When ordered YSc0.5In0.5N2 (R3m) is calculated with PET-MAD-S 1.6 (machine-learned potential) (remark: without LO-TO splitting), the highest phonon wavenumber at q = 0 (without LO–TO splitting) is 613 cm⁻¹. We ran PBEsol on the (100) face of IrPdSi2 (Pmn2_1) (5.3 Å film) and found that its N(E) within ~0.4 eV of EF is 0.385 states/eV per atom.